Simulation summary

Calculations on COS adsorbed on bare Rh(111) (coverage 1.01 per nm², intact) with r2SCAN+rVV10 (remark: at best metastable, as a reacted form is lower in r2SCAN+rVV10) yield a net atoms-in-molecules (Bader) charge on the adsorbate of 0.03 e and a change in work function on adsorption (ΔΦ) of -0.37 eV.
With r2SCAN with a full core hole, we obtain for an O atom (neighbours Ga at 1.88 Å (which has 5 O), In at 2.10 Å (5 O), In at 2.18 Å (6 O)) in non-crystalline In–Ga–Zn oxide with [In]:[Ga]:[Zn] = 1:3:2 (defect-free, quenched sample 3, 1 eV broadening, energy scale calibrated to ZnO's measured peak) (remark: not checked against measurements; a learned potential made the glass) an oxygen K-edge photoabsorption cross section at peak 1 of 3 of 0.94 Mb, an O K-edge XAS intensity at the top of peak 2 of 3 (as a cross section) of 0.75 Mb and a σ_peak (O K-edge XAS, peak 3 of 3) of 0.81 Mb.